- Bi2SSe2 in C2/m: r²SCAN direction-averaged hole mass mh (harmonic mean) 0.452 m_e
- Zn2Pb3S5 in I4/mmm, No. 139: PBEsol direction-averaged hole mass mh (harmonic mean) 0.333 m_e